Computed values

Within r2SCAN meta-GGA, the (11-20) surface of TaNb3C4 [R-3m] (7.9 Å film) is found to have an average DOS within approximately ±0.2 eV of the Fermi level of 0.475 states/eV per atom.

Within PET-MAD-S 1.6 (machine-learned potential), hexagonal ZrMoN₂ (zirconium molybdenum nitride) [#187] is found to have a cell volume per atom of 10.8 Å^3/atom.